Computed values

[DFT-PBE] NbN, (11-20) film, about 9 Å thick, with Ga for the outermost Nb: work function Φ = 4.5 eV
[DFT-PBE] NiCuAl (I4mm), (100) surface, 4.4 Å film: work function Φ = 4.5 eV
[WC] TiH2, (110)-cut slab, about 8 Å thick, with lutetium in place of the outermost titanium: work function Φ = 1.3 eV
[SCAN] Au2Al, (110)-cut slab, about 9 Å thick, with hafnium in place of the outermost aluminum: work function Φ = 4.8 eV